Crystal & Symmetry & System & Method & Remark & Result \\
\hline
AgZn$_4$ & Immm, No. 71 & - & DFT (r2SCAN) & - & lattice constant a 3.010 Å; lattice constant b 3.598 Å; lattice constant c 13.71 Å; density 8.265 g/cm³; mean distance to the nearest neighbour 2.676 Å; shortest distance between two atoms 2.658 Å \\
NiAs-type AlAs & P63/mmc & - & DFT (PBEsol) & - & density of states within about 0.4 eV of the Fermi level 0.242 states/eV per atom \\
ZrMnFeP2 & I-4m2 & Hf substituting for Zr, 1 in 5 & DFT (r2SCAN) & - & substitution energy 0.33 eV \\
MnRhSi & Pnma & Ir substituting for Rh, 1 in 8 & DFT (PBEsol) & - & substitution energy 0.16 eV \\
Ba$_2$YFe$_3$O$_8$ & P4/mmm, No. 123 & F replacing O (site 3 of 3), 6.25% F doping & DFT (PBEsol) & not the ground state & density of states within about 0.4 eV of the Fermi level 0.431 states/eV per atom; spin polarisation near the Fermi level -56.48 %; net spin moment of the cell 21.74 μB; largest spin moment on one atom 3.194 μB \\
RuPd$_5$GeSi$_2$ & Amm2, No. 38 & - & r2SCAN+SOC & - & density of states within about 0.2 eV of the Fermi level 0.433 states/eV per atom \\
MgY2Ag & Fm-3m & neutral Ag interstitial, 32-atom cell & hybrid DFT (HSE06) & - & density of states within about 0.4 eV of the Fermi level 0.680 states/eV per atom \\
Ge$_2$Se$_3$ & R$\bar{3}$m, No. 166 & - & r2SCAN+rVV10 & - & density of states within about 0.4 eV of the Fermi level 0.413 states/eV per atom \\
(11$\bar{2}$0) ordered In$_{0.2}$Ga$_{0.8}$P surface & R3m, No. 160 & 5.9 Å thin film & hybrid DFT (HSE06) & - & ionization potential 5.82 eV \\
Be2SnGeP4 & I-4 & - & SevenNet-l3i5+D3(BJ) (machine-learned potential) & without LO-TO splitting & top optical phonon 595 cm⁻¹ \\
Ca$_2$BiO$_4$ & Fd$\bar{3}$m, No. 227 & neutral vacancy on the O sublattice, supercell size: 56 atoms, reference: pure elements & DFT (r2SCAN) & - & defect formation energy 1.20 eV \\
ordered Rb$_{0.5}$Li$_{0.5}$Cl & Cmcm, No. 63 & Se replacing Cl (4-fold site), site fraction 1/24 & DFT (LDA) & doubtful: it includes the strain energy of another functional's geometry & substitution energy 3.68 eV \\
PdNiAuIn2 & P3m1 & neutral Pd-on-In antisite (next to 3 Au and 6 Pd), 30-atom cell & DFT (r2SCAN) & - & density of states within about 0.4 eV of the Fermi level 0.467 states/eV per atom \\
Nb$_2$MoRu & P4/mmm, No. 123 & neutral vacancy on the Ru sublattice, cell size N$_{atoms}$ = 32 & DFT (r2SCAN) & - & mean outward shift of the defect site's first shell of neighbours -0.051 Å; largest shift of a host atom 0.051 Å \\
TiCoPdGa & F$\bar{4}$3m, No. 216 & Fe replacing Co, site fraction 1/8 & PBEsol+DMFT & - & largest lasting moment of a d shell in the paramagnet 1.124 μB; largest instantaneous moment of a d shell 1.982 μB \\
MgYNi$_2$Ga$_2$ & P$\bar{3}$m1, No. 164 & - & DFT (PBEsol) & - & volume 16.2 Å³ per atom \\
(110) Ba$_4$Mg$_3$Ag surface & P4/mmm, No. 123 & 14.8 Å thin film & HISS & - & work function 2.51 eV \\
(110) ZnAl surface & P4/mmm, No. 123 & 6.0 Å thin film & DFT (r2SCAN) & - & mean distance to the nearest neighbour 2.769 Å; distance between the film's outermost nuclei 4.043 Å; shortest distance between two atoms 2.757 Å \\
ordered LiIn$_{0.5}$Ga$_{0.5}$Te$_2$ & I$\bar{4}$, No. 82 & - & DSH & - & computed widest gap near the Fermi level 2.919 eV; computed gap between filled and empty levels 2.919 eV \\
Rh$_2$NiAl$_3$ & P2/m, No. 10 & - & hybrid DFT (HSE06) & - & volume 12.8 Å³ per atom \\
NbRu$_2$Cu & P4/mmm, No. 123 & - & DFT (r2SCAN) & - & lattice constant a 3.936 Å; lattice constant c 3.612 Å \\
BaYMn$_4$P$_4$ & P4/mmm, No. 123 & Se replacing P (4-fold site), site fraction 1/16 & DFT (PBEsol) & - & substitution energy 0.30 eV \\
Mg4VO5 & I4/m & (001) surface, 4.2 Å film & hybrid DFT (HSE06) & not the ground state & electron affinity 1.50 eV \\
Co$_2$Zr$_2$TiGe$_4$ & Cm, No. 8 & - & r2SCAN+rVV10 & doubtful: it includes the strain energy of another functional's geometry & energy of mixing from Co2Ti3Ge4 and Co2Zr3Ge4 in the C2/m structure -9.076 meV/atom \\
(010) V$_5$Mn$_6$Ge surface & Cmmm, No. 65 & 6.0 Å thin film & DFT (r2SCAN) & doubtful & surface energy 2.36 J/m² \\
Na$_4$InBr$_5$ & I4/m, No. 87 & - & DFT (r2SCAN) & - & energy of formation -1.65 eV per atom \\
CaAl$_2$O$_4$ & P2$_1$/m, No. 11 & Ga replacing Ca, site fraction 1/4 & DFT (PBEsol) & - & substitution energy 5.43 eV \\
PtSnSe & - & (100) surface slab, ≈9 Å thick, Sn → Si substitution at the outermost Sn sites & HISS & - & computed band gap 0.68 eV \\
Ru2Al3 & I4/mmm & (101) surface, 6.0 Å film & BLYP & - & work function 3.47 eV \\
Sr3Si5 & P31m & neutral H interstitial, 24-atom cell, from the pure elements & r2SCAN+SOC & doubtful: it includes the strain energy of another functional's geometry & defect formation energy 0.11 eV \\
SrSc2O4 & Cmcm & Bi substituting for Sc, 1 in 12 & B3LYP & - & computed widest gap near the Fermi level 3.907 eV; computed gap between filled and empty levels 3.907 eV \\
YFe$_6$Si$_6$ & P6/mmm, No. 191 & - & r2SCAN+rVV10 & - & net moment 0.93 μB per atom \\